Calculated properties

formula  system  method  remark  result
baddeleyite-type HfO₂  Ag at an interstitial site (Agᵢ), charge +2, spin 1/2, about Ci symmetry, nucleus: O with 1 Ag at 2.07 Å and 3 Hf at 2.13 to 2.23 Å, 2.07 Å from the atom with the most spin, mean of 2 alike  DD-PBE0 on HSE06 geometries  -  Fermi contact hyperfine coupling a_iso of ¹⁷O -30.1 MHz; anisotropic ¹⁷O hyperfine coupling constant b (A∥ = a + 2b) -26.7 MHz; nuclear quadrupole coupling constant of ¹⁷O -4.41 MHz; atomic spin population (Voronoi partitioning) 0.153 electrons
α-cristobalite SiO₂(101) slab bearing 4.9 single silanols (≡Si-OH) per square nanometer of surface  band of the bend of CH bonded to two C and Hf (the highest in wavenumber of 4 such; 2 modes per cell) at the reacting site after the step O-H* + Hf(MeCp)2Me(OMe) → O-Hf(MeCp)2Me* + MeOH, slab model with a cell area of 1.6 nm²  r2SCAN+rVV10  the product may have lower forms  contrib. of named motion to band 80 %
HCOOH* → CHOH* + O* on Ru(101̄5) at a DMPD precoverage of 1.2 nm⁻²  1.69 nm² cell, dmpd: 2,4-dimethylpentadienyl  rev-vdW-DF2  this method missed its lab check on clean surfaces' barriers; any barrier to entering the layer is left out  transition-state energy referenced to the vapour-phase reactant -0.42 eV